crystal, case, theory, remark, result
a-In-Zn-O (cation ratio In:Zn = 5:1), "60 In atoms, undefected host, quenched structure no. 4", LAK on r2SCAN geometries, "such values missed their lab check, which had only other elements; a learned potential made the glass", site-averaged absolute value of C_Q for ¹¹⁵In (all In sites) 186 MHz; mean absolute ¹¹⁵In quadrupolar coupling constant C_Q over the 3 sites coordinated by 4 O atoms 257 MHz; mean absolute ¹¹⁵In quadrupolar coupling constant C_Q over the 22 sites coordinated by 5 O atoms 205 MHz; mean absolute ¹¹⁵In quadrupolar coupling constant C_Q over the 35 sites coordinated by 6 O atoms 168 MHz
amorphous 2:1:3 indium-gallium-zinc oxide, "24 In atoms, undefected host, quenched structure no. 3", LAK on r2SCAN geometries, "such values missed their lab check, which had only other elements; a learned potential made the glass", site-averaged absolute value of C_Q for ¹¹⁵In (all In sites) 179 MHz; mean absolute ¹¹⁵In quadrupolar coupling constant C_Q over the 8 sites coordinated by 5 O atoms 158 MHz; mean absolute ¹¹⁵In quadrupolar coupling constant C_Q over the 14 sites coordinated by 6 O atoms 194 MHz